Calculated properties

ωB97X-D3(BJ) gives gaseous ZnCl2(CO)⁺ (doublet, cation of: carbonyldichlorozinc) a centre-to-ligand Zn–Cl distance of 2.182 angstrom, a Zn–C interatomic distance of 2.056 angstrom, an angle C-Zn-Cl of 141 deg and a Cl–Zn–Cl interatomic angle of 78 deg.
ωB97X-D3(BJ) predicts that the ligand redistribution ZnCl2(g) + SiH2Cl2(g) → ZnHCl(g) + SiHCl3(g) has a reacting Zn-Cl bond length in reactant 1 of 2.08 angstrom, a Mayer bond order of the first reactant's reacting zinc–chlorine bond of 1.10, a net charge on the Zn atom in reactant 1 by Hirshfeld partitioning of 0.56 e, a second reactant's reacting Si–H bond length of 1.47 angstrom, a Mayer bond order of the reacting Si-H bond in the second reactant of 0.94 and a Hirshfeld charge on Si in the second reactant of 0.35 e.
PBE0-D3(BJ) gives gaseous ZnCl(NH2) a coordination bond length Zn-Cl, central atom to ligand of 2.074 angstrom, a coordination bond length Zn-N, central atom to ligand of 1.801 angstrom, an IAO atomic charge at the Zn center of 1.33 e and an atoms-in-molecules (AIM) charge of the central Zn atom of 1.08 e.
PBE0-D3(BJ) predicts that gaseous ZnCl2(C2H4) has a coordination bond length Zn-Cl, central atom to ligand of 2.105 angstrom, a r_min(Zn–C), centre to ligand of 2.581 angstrom, a longest zinc-carbon distance from centre to ligand of 2.585 angstrom, an IAO atomic charge at the Zn center of 1.36 e and an atoms-in-molecules (AIM) charge of the central Zn atom of 1.10 e.
ωB97X-D3(BJ) predicts that gaseous ZnCl2(OMe2) (name: dichloro(dimethyl ether)zinc) has a centre-to-ligand Zn–Cl distance of 2.135 angstrom, a Zn–O interatomic distance of 2.083 angstrom, a Cl–Zn–Cl interatomic angle of 150 deg and an angle Cl-Zn-O of 105 deg.
ωB97X-D3(BJ) gives the product-side complex on the gas-phase ligand-exchange pathway from PtCl2(CO)2 + Zn(C2H5)2 to Pt(C2H5)Cl(CO)2 + Zn(C2H5)Cl (singlet) a distance between the Zn and Cl atoms that become bonded in the reaction of 2.19 angstrom and a zinc-chlorine bond order from Mayer analysis for the bond that the reaction forms of 0.83.
ωB97X-D3(BJ) predicts that the gas-phase protolysis ZnCl2 + HN(CH3)2 → Zn(N(CH3)2)Cl + HCl has a reacting Zn-Cl bond length in reactant 1 of 2.08 angstrom, a Mayer bond order of the first reactant's reacting zinc–chlorine bond of 1.10, a net charge on the Zn atom in reactant 1 by Hirshfeld partitioning of 0.56 e, a second reactant's reacting H–N bond length of 1.01 angstrom and a Mayer bond order of the reacting H-N bond in the second reactant of 0.98.
PBE0-D3(BJ) predicts that gaseous ZnCl2(NCMe) (NCMe: acetonitrile) has a coordination bond length Zn-Cl, central atom to ligand of 2.120 angstrom, a coordination bond length Zn-N, central atom to ligand of 2.105 angstrom, an IAO atomic charge at the Zn center of 1.39 e and an atoms-in-molecules (AIM) charge of the central Zn atom of 1.17 e.
ωB97X-D3(BJ) predicts that gaseous ZnCl(NiPr2)⁻ (doublet, anion of: chloro(diisopropylamido)zinc) has a Zn–Cl interatomic distance of 2.313 angstrom, a Zn–N interatomic distance of 1.941 angstrom and an angle Cl-Zn-N of 117 deg.
PBE0-D3(BJ) gives gaseous ZnCl2(py) (py: pyridine) a coordination bond length Zn-Cl, central atom to ligand of 2.135 angstrom, a coordination bond length Zn-N, central atom to ligand of 2.062 angstrom, an IAO atomic charge at the Zn center of 1.38 e and an atoms-in-molecules (AIM) charge of the central Zn atom of 1.15 e.
ωB97X-V predicts that the transition state for the gas-phase ligand-exchange reaction MoOCl4 + Zn(C2H5)2 → MoO(C2H5)Cl3 + Zn(C2H5)Cl (singlet path) has a length of the forming Zn–Cl bond of 2.50 angstrom and a MBO of the forming Zn–Cl bond of 0.24.
ωB97X-D3(BJ) gives gaseous ZnCl(NSi2H6)⁻ (doublet, anion of: chloro(disilylamido)zinc) a Zn–Cl interatomic distance of 2.283 angstrom, a Zn–N interatomic distance of 1.967 angstrom and an angle Cl-Zn-N of 110 deg.
ωB97X-D3(BJ) predicts that the product-side complex on the gas-phase ligand-exchange pathway from ZnCl2 + AlI3 to ZnClI + AlClI2 (singlet) has a Zn–Cl distance (bond broken in the reaction) of 2.49 angstrom, a zinc-chlorine bond order from Mayer analysis for the bond that the reaction breaks of 0.42, an Al–I distance (bond broken in the reaction) of 5.15 angstrom, an aluminum-iodine bond order from Mayer analysis for the bond that the reaction breaks of 0.00, a distance between the Zn and I atoms that become bonded in the reaction of 2.42 angstrom and a zinc-iodine bond order from Mayer analysis for the bond that the reaction forms of 1.17.
ωB97X-D3(BJ) gives gaseous ZnCl(OtBu) (name: (tert-butoxo)chlorozinc) a Zn–Cl interatomic distance of 2.087 angstrom, a Zn–O interatomic distance of 1.770 angstrom and an angle Cl-Zn-O of 177 deg.
ωB97X-D3(BJ) gives the transition state of the gas-phase ligand exchange RhCl(PF3)2 + Zn(C2H5)2 → Rh(C2H5)(PF3)2 + Zn(C2H5)Cl (singlet path) a length of the forming Zn–Cl bond of 2.66 angstrom and a MBO of the forming Zn–Cl bond of 0.20.